Simulation summary

amorphous MoO3 with 4.1 OH per nm² (a model of molybdenum's native oxide), reaction OH* + BuPO3H2 → O2P(OH)Bu* + H2O (BuPO3H2 = butylphosphonic acid), 1.46 nm² cell, gas at 10 Pa by transition-state theory on optB88-vdW//r²SCAN+rVV10 (remark: r2SCAN+rVV10 missed its lab check on sticking probabilities; a higher saddle may lie on the way; no saddle was found; one patch of a glass that a learned potential made; the path is probably at a poor site) → log10 γ (γ = reaction probability per collision) at 250 °C -0.4
AlN(0001) surface terminated by NH2 on three quarters of the top Al and by NH3 on the remaining quarter, reaction N-H* + MoO2Cl2 → N-MoO2Cl* + HCl, 1.00 nm² supercell, gas pressure 10 Pa by transition-state theory on HSE06-D3(BJ)//r²SCAN+rVV10 (remark: r2SCAN+rVV10 missed its lab check on sticking probabilities; a higher saddle may lie on the way; a lower path may exist; other bonds change too; the polar slab has an unscreened field; the saddle may be that of another motion) → log10 γ (γ = reaction probability per collision) at 250 °C -3.8
the gas-phase ligand exchange Ir(EtCp)(cod) + Al(CH3)3 → Ir(CH3)(cod) + Al(EtCp)(CH3)2, cod: 1,5-cyclooctadiene by transition-state theory with Eckart tunneling on ωB97M-V//ωB97X-D3(BJ) (remark: not checked against measurements) → log₁₀ reaction probability per collision (100 °C, high-pressure limit) -24.8, log₁₀ reaction probability per collision (200 °C, high-pressure limit) -19.2, log₁₀ reaction probability per collision (300 °C, high-pressure limit) -16.3, log₁₀ reaction probability per collision (400 °C, high-pressure limit) -14.7
gas-phase reaction of IrH(CO)3 with H2 giving the oxidative-addition product IrH3(CO)3 by transition-state theory with Eckart tunneling on ωB97M-V//ωB97X-D3(BJ) (remark: this method missed its lab check on rates; may be far slower at low pressure) → log₁₀ reaction probability per collision (100 °C, high-pressure limit) -2.4, log₁₀ reaction probability per collision (200 °C, high-pressure limit) -2.3, log₁₀ reaction probability per collision (300 °C, high-pressure limit) -2.1, log₁₀ reaction probability per collision (400 °C, high-pressure limit) -2.0
amorphous Si3N4 with surface densities of 4.3 NH2 and 4.3 NH per nm², reaction N-H* + Hf(NEtMe)4 → N-Hf(NEtMe)3* + HNEtMe (Hf(NEtMe)4 = tetrakis(ethylmethylamido)hafnium) at a full inhibitor layer of acetylacetone (enol) (bound by Hacac + NH2* → C5H7O2* + NH3; 3.4 per nm²), less one molecule per cell,, 1.16 nm² supercell, gas pressure 10 Pa by transition-state theory on rev-vdW-DF2//r²SCAN+rVV10 (remark: not checked against measurements; from a constrained structure, not a true saddle; its edge-sharing tetrahedra may be unusually reactive; one patch of a glass that a learned potential made; the slab has a lower form; with estimated vibrations) → log10 γ (γ = reaction probability per collision) at 250 °C -27.0
bare W(110), reaction Hf(NMe2)4 → C8H23HfN4* + H* (by C-H scission; Hf(NMe2)4 = tetrakis(dimethylamido)hafnium) at a full inhibitor layer of CF3COOH (bound by CF3COOH → C2OF3* + O* + ½ H2; 3.4 per nm²), less one molecule per cell,, 1.48 nm² cell, gas at 10 Pa by transition-state theory on r²SCAN+rVV10 (remark: not checked against measurements; with estimated vibrations) → log10 γ (γ = reaction probability per collision) at 250 °C 0.0
the gas-phase reaction H2O + cyclo[OSiH2OSiH2] → HOSiH2OSiH2OH, second reactant: a molecular model of a siloxane ring of two Si; surface modeled: silica by transition-state theory with Eckart tunneling on ωB97M-V//ωB97X-D3(BJ) (remark: not checked against measurements) → log₁₀ reaction probability per collision (100 °C, high-pressure limit) -10.3, log₁₀ reaction probability per collision (200 °C, high-pressure limit) -8.9, log₁₀ reaction probability per collision (300 °C, high-pressure limit) -8.0, log₁₀ reaction probability per collision (400 °C, high-pressure limit) -7.4
bare (0001) face of ruthenium, reaction Mo(C6H6)2 → C12H11Mo* + H* (by C-H scission), 1.01 nm² supercell, gas pressure 10 Pa by transition-state theory on optB88-vdW//r²SCAN+rVV10 (remark: r2SCAN+rVV10 missed its lab check on sticking probabilities; a structure isn't fully relaxed; crowded by its periodic images) → log10 γ (γ = reaction probability per collision) at 250 °C 0.0
non-crystalline SiO2 with 4.1 surface OH groups per square nanometer, reaction O-H* + ZrCp(NMe2)3 → O-Zr(C5H5)(NMe2)2* + HNMe2 (with further changes of bonds; ZrCp(NMe2)3 = (cyclopentadienyl)tris(dimethylamido)zirconium), 1.45 nm² supercell, gas pressure 10 Pa by transition-state theory on HSE06-D3(BJ)//r²SCAN+rVV10 (remark: r2SCAN+rVV10 missed its lab check on sticking probabilities; an upper limit; no saddle was found; one patch of a glass that a learned potential made; the slab has a lower form) → log10 γ (γ = reaction probability per collision) at 250 °C 0.0
non-crystalline Al2O3 with 7.2 surface OH groups per square nanometer, reaction O-H* + HfCp2Cl2 → O-Hf(C5H5)2Cl* + HCl (HfCp2Cl2 = dichlorobis(cyclopentadienyl)hafnium), 1.11 nm² supercell, gas pressure 10 Pa by transition-state theory on HSE06-D3(BJ)//r²SCAN+rVV10 (remark: r2SCAN+rVV10 missed its lab check on sticking probabilities; no saddle was found; one patch of a glass that a learned potential made; the slab has a lower form; with estimated vibrations) → log10 γ (γ = reaction probability per collision) at 250 °C 0.0
protonolysis reaction SiCl(CH3)3(g) + HCOOH(g) → Si(CH3)3(OCHO)(g) + HCl(g) by transition-state theory with Eckart tunneling on ωB97M-V//ωB97X-D3(BJ) (remark: this method missed its lab check on rates) → log₁₀ reaction probability per collision (100 °C, high-pressure limit) -19.3, log₁₀ reaction probability per collision (200 °C, high-pressure limit) -16.4, log₁₀ reaction probability per collision (300 °C, high-pressure limit) -14.6, log₁₀ reaction probability per collision (400 °C, high-pressure limit) -13.3
gas-phase abstraction Ni(tmeda)Cl2 + CH3 → Ni(CH3N(CH2)CH2CH2N(CH3)CH3)Cl2 + CH4, tmeda: tetramethylethylenediamine by transition-state theory with Eckart tunneling on ωB97M-V//ωB97X-D3(BJ) (remark: not checked against measurements; spin-contaminated) → log₁₀ reaction probability per collision (100 °C, high-pressure limit) -20.5, log₁₀ reaction probability per collision (200 °C, high-pressure limit) -17.4, log₁₀ reaction probability per collision (300 °C, high-pressure limit) -15.3, log₁₀ reaction probability per collision (400 °C, high-pressure limit) -13.8